formula & symmetry & case & theory & result \\
\hline
Pt$_3$Y$_4$Si & No. 6 & - & r²SCAN & volume 22.3 Å³/atom \\
IrSbS & No. 29 & - & r²SCAN+rVV10 & shear modulus 100 GPa; Young's modulus 248 GPa \\
gamma′-Co$_3$Ta & - & (111) surface & RPBE & adsorption energy of H by RPBE -0.77 eV; adsorption energy of S by RPBE -2.682 eV; adsorption energy of H less that of S by RPBE 1.91 eV \\
GaTi$_3$C$_2$ MAX phase & - & - & GGA-PBEsol & density 5.37 g/cm³; energy above competing phases -9 meV/atom; states at Fermi level 0.30 per eV per atom \\